tetragonal BNbO4 (I41/amd); the Bethe-Salpeter equation (on r²SCAN's bands); Bethe-Salpeter binding energy Eb of the first singlet exciton 0.525 eV; splitting between the lowest singlet and the lowest bright exciton 0.000 meV; first bright exciton's total oscillator strength 0.40 per nm³; first bright exciton's oscillator strength in its most strongly absorbed polarisation 1.2 per nm³; E(S1) − E(T1) 96.7 meV
tetragonal strontium zinc bromide (SrZnBr4) (I41/a); the Bethe-Salpeter equation (on r²SCAN's bands); Bethe-Salpeter binding energy Eb of the first singlet exciton 0.538 eV